Within HSE06, GaTi2VO8 (Pmma) is found to have a computed Eg of 2.86 eV.
Within HSE06, RbGa2Al5O2N6 (Cmc21) is found to have a computed Eg of 4.34 eV.
Within HSE06, Cs6Sc8O15 (C2/m) is found to have a computed Eg of 4.23 eV.
Within HSE06, Tl2Ba5F12 (R-3m) is found to have a computed Eg of 4.23 eV.
Within r2SCAN, ReTcO6 (Fm-3m) is found to have a computed Eg of 0.00 eV.
MoPO4 (Cmcm) was studied in HSE06, where its computed Eg equals 3.24 eV.
Within HSE06, Ag3Mg2TaO6 (P63/mcm) is found to have a computed Eg of 2.94 eV.
Within HSEsol, Li3Y7Ge2S8 (P1) is found to have a computed Eg of 0.53 eV.